Simulation summary

According to RPBE//rev-vdW-DF2, the decomposition of surface-bound CH₃C(C)O to surface-bound CH₂C(C)O and hydrogen adatom on Mo(110) has an activation energy (E_a) relative to the adsorbed reactant state of 0.74 eV.
At the r²SCAN+rVV10//rev-vdW-DF2 level, the decomposition of surface-bound CH₃C(O)₂CHC(CH₂)O to surface-bound CH₃C(O)₂CC(CH₂)O and hydrogen adatom on Rh(211) (remark: the same calculation in rev-vdW-DF2 missed its lab check; the slab's lower magnetic state isn't used) shows an activation energy (E_a) relative to the adsorbed reactant state of 0.86 eV.
At the r²SCAN+rVV10//rev-vdW-DF2 level, SiIN(C(CH₃)(NCH₃))(CH₃)* → SiN(C(CH₃)(NCH₃))(CH₃)* + I* on the Si-terminated CoSi₂(111) surface (remark: the same calculation in rev-vdW-DF2 missed its lab check) shows an activation energy (E_a) relative to the adsorbed reactant state of 0.72 eV.
According to rev-vdW-DF2, the decomposition of chemisorbed or physisorbed AlH₃Cl to surface-bound AlH₃ and Cl on Al/Rh-terminated RhAl(110) (remark: this method missed its lab check) has an activation energy (E_a) relative to the adsorbed reactant state of 0.53 eV.
At the rev-vdW-DF2 level, the surface reaction Co(CH₂CHCH₂)(CO)(ads) → Co(CO)(ads) + CH₂CHCH₂(ads) on Co/Si-terminated CoSi(100) with preadsorbed Si at a coverage of 12.8 nm⁻² (cell cross-section 1.17 nm^2) (remark: this method missed its lab check on clean surfaces' barriers; the surface itself rearranges; the layer rearranges into a higher form than its reference, and a lower one may exist) shows an activation energy (E_a) relative to the adsorbed reactant state of 0.96 eV, an activation barrier for the back reaction starting from separately adsorbed products of 1.70 eV and a transition-state destabilisation relative to the clean surface, both energies referenced to the gas (positive = less stable) of 0.26 eV.
According to rev-vdW-DF2, the reaction CH2NH2* → CH2* + NH2* on N/Ti-terminated TiN(100) (remark: this method missed its lab check) has an activation energy (E_a) relative to the adsorbed reactant state of 1.54 eV.
According to RPBE//rev-vdW-DF2, MoO₂(NH₂)* → MoO₂* + NH₂* on the Mo/N-terminated β-Mo₂N(001) surface has an activation energy (E_a) relative to the adsorbed reactant state of 0.70 eV.
At the optB88-vdW//rev-vdW-DF2 level, the reaction Ru(cyclo[C(CH(CH2)(CH3))CHCHC(CH3)CHCH])* → Ru* + cyclo[C(CH(CH2)(CH3))CHCHC(CH3)CHCH]* on Ru(10-15) (remark: the same calculation in rev-vdW-DF2 missed its lab check; the barrier may be far too high, as the path may not begin at the reactant's lowest pose) shows an activation energy (E_a) relative to the adsorbed reactant state of 1.02 eV.
At the rev-vdW-DF2 level, the elementary step Ta(NH₃)F₅* → Ta(NH₂)F₅* + H* on the N-terminated (101̄1) surface of ε-phase TaN (remark: this method missed its lab check; the barrier may be far too high, as the path may not begin at the reactant's lowest pose) shows an activation energy (E_a) relative to the adsorbed reactant state of 1.69 eV.
At the optB88-vdW//rev-vdW-DF2 level, the reaction CHCHC* → CHC* + CH* on Si-terminated Mo3Si(110) (remark: the same calculation in rev-vdW-DF2 missed its lab check) shows an activation energy (E_a) relative to the adsorbed reactant state of 1.70 eV.
At the rev-vdW-DF2 level, the reaction CH* → C* + H* on Pt(111) (remark: this method missed its lab check) shows an activation energy (E_a) relative to the adsorbed reactant state of 1.20 eV.
According to rev-vdW-DF2, the reaction Al(N(CH3)2)2(CH3)* → Al(N(CH3)2)2* + CH3* on Al-terminated Al3Ta(110) (remark: this method missed its lab check) has an activation energy (E_a) relative to the adsorbed reactant state of 1.11 eV and an apparent activation energy relative to the gas-phase reactant of -1.76 eV.
At the r²SCAN+rVV10//rev-vdW-DF2 level, the decomposition of surface-bound CCHCHO to surface-bound CCHCO and hydrogen adatom on Co(0001) (remark: the same calculation in rev-vdW-DF2 missed its lab check) shows an activation energy (E_a) relative to the adsorbed reactant state of 0.57 eV.
According to optB88-vdW//rev-vdW-DF2, decomposition of adsorbed CH₂OH to adsorbed CH₂ and adsorbed OH on the Ir(111) surface (remark: the same calculation in rev-vdW-DF2 missed its lab check; further bonds break past the saddle) has an activation energy (E_a) relative to the adsorbed reactant state of 0.71 eV.
At the rev-vdW-DF2 level, the reaction CCCCC* → CCCC* + C* on Si-terminated C54-TiSi2(111) (remark: this method missed its lab check; the surface itself rearranges; the barrier may be too low, as DFT didn't follow the whole path) shows an activation energy (E_a) relative to the adsorbed reactant state of 1.40 eV.
According to r²SCAN+rVV10//rev-vdW-DF2, the reaction AlH2I* → AlHI* + H* on Al/Sc-terminated Al3Sc(111) (remark: the same calculation in rev-vdW-DF2 missed its lab check) has an activation energy (E_a) relative to the adsorbed reactant state of 0.02 eV and an apparent activation energy relative to the gas-phase reactant of -2.03 eV.
According to RPBE//rev-vdW-DF2, the reaction Mo(N(CH3)2)3* → Mo(N(CH3)2)2* + N(CH3)2* on Si-terminated tetragonal MoSi2(112) (remark: the surface itself rearranges; the barrier may be too low, as DFT didn't follow the whole path) has an activation energy (E_a) relative to the adsorbed reactant state of 0.55 eV.
According to rev-vdW-DF2, the reaction SiI3OC(CH3)(CHC(CH3)(O))* → SiI2OC(CH3)(CHC(CH3)(O))* + I* on Si-terminated PtSi(011) (axes b < a < c) (remark: this method missed its lab check; a lower, chelated state may have been missed; the barrier may be too low, as DFT didn't follow the whole path) has an activation energy (E_a) relative to the adsorbed reactant state of 0.06 eV.
At the rev-vdW-DF2 level, the reaction Al(N(CH3)2)2(Me-amd)* → Al(N(CH3)2)2* + Me-amd* on Al-terminated θ-CuAl2(001) (Me-amd: N,N'-dimethylacetamidinate) (remark: this method missed its lab check) shows an activation energy (E_a) relative to the adsorbed reactant state of 0.72 eV and an apparent activation energy relative to the gas-phase reactant of -1.85 eV.
At the optB88-vdW//rev-vdW-DF2 level, the reaction SiCl2N(CH3)2* → N(CH3)2* + SiCl2* on Si-terminated ZrSi2(021) (axes c < a < b) (remark: the same calculation in rev-vdW-DF2 missed its lab check) shows an activation energy (E_a) relative to the adsorbed reactant state of 0.61 eV.
According to optB88-vdW//rev-vdW-DF2, CH₂CHC* dissociation into CHCHC* + H* on ScSi(010) (Sc/Si termination, c < a < b setting) (remark: the same calculation in rev-vdW-DF2 missed its lab check) has an activation energy (E_a) relative to the adsorbed reactant state of 0.85 eV.
According to rev-vdW-DF2, SiHCl₂* dissociation to SiCl₂* + H* on Si-terminated RhSi(011), a MnP-type structure indexed with b < a < c (remark: this method missed its lab check) has an activation energy (E_a) relative to the adsorbed reactant state of 0.34 eV.
According to RPBE//rev-vdW-DF2, the reaction CH2CHCH* → CHCHCH* + H* on Cu(111) has an activation energy (E_a) relative to the adsorbed reactant state of 1.13 eV.
According to optB88-vdW//rev-vdW-DF2, Ti(CH₃)₂Cl₂* → Ti(CH₃)Cl₂* + CH₃* on Al-terminated γ-TiAl(110) (remark: the same calculation in rev-vdW-DF2 missed its lab check) has an activation energy (E_a) relative to the adsorbed reactant state of 0.74 eV.
At the optB88-vdW//rev-vdW-DF2 level, CHNH* → CNH* + H* on the Si-terminated NbSi₂(101̄2) surface (remark: the same calculation in rev-vdW-DF2 missed its lab check) shows an activation energy (E_a) relative to the adsorbed reactant state of 1.11 eV.
At the optB88-vdW//rev-vdW-DF2 level, the reaction Ni(iPr-dad)* → Ni(CH3CH(CH2)NCHCHNCH(CH3)CH3)* + H* on Ni-terminated δ-Ni2Si(100) (axes b < a < c) (iPr-dad: 1,4-diisopropyl-1,4-diazabutadiene) (remark: the same calculation in rev-vdW-DF2 missed its lab check) shows an activation energy (E_a) relative to the adsorbed reactant state of 1.23 eV.
According to RPBE//rev-vdW-DF2, CH₃C(CH)O* → CH₂C(CH)O* + H* on the Si-terminated NiSi₂(111) surface has an activation energy (E_a) relative to the adsorbed reactant state of 1.32 eV.
At the rev-vdW-DF2 level, the elementary step CCCHCCC* → CCHCC* + C2* on IrAl(110) with mixed Al/Ir termination (remark: this method missed its lab check) shows an activation energy (E_a) relative to the adsorbed reactant state of 1.44 eV.
At the optB88-vdW//rev-vdW-DF2 level, the decomposition of chemisorbed or physisorbed SiF₂I to surface-bound SiFI and F on Ni/Si-terminated NiSi(111) (remark: the same calculation in rev-vdW-DF2 missed its lab check) shows an activation energy (E_a) relative to the adsorbed reactant state of 0.81 eV.
At the optB88-vdW//rev-vdW-DF2 level, the SiCl₃OH* ⟶ SiCl₂OH* + Cl* dissociation on the mixed Ru/Si-terminated (110) facet of RuSi (CsCl type) (remark: the same calculation in rev-vdW-DF2 missed its lab check) shows an activation energy (E_a) relative to the adsorbed reactant state of 0.78 eV and an apparent activation energy relative to the gas-phase reactant of 0.18 eV.
At the optB88-vdW//rev-vdW-DF2 level, decomposition of adsorbed CCCHCO to adsorbed CHCO and adsorbed C2 on the W(110) surface (remark: the same calculation in rev-vdW-DF2 missed its lab check) shows an activation energy (E_a) relative to the adsorbed reactant state of 0.82 eV.
According to optB88-vdW//rev-vdW-DF2, the reaction CH2CN* → CHCN* + H* on Al-terminated RuAl(100) (remark: the same calculation in rev-vdW-DF2 missed its lab check) has an activation energy (E_a) relative to the adsorbed reactant state of 1.52 eV.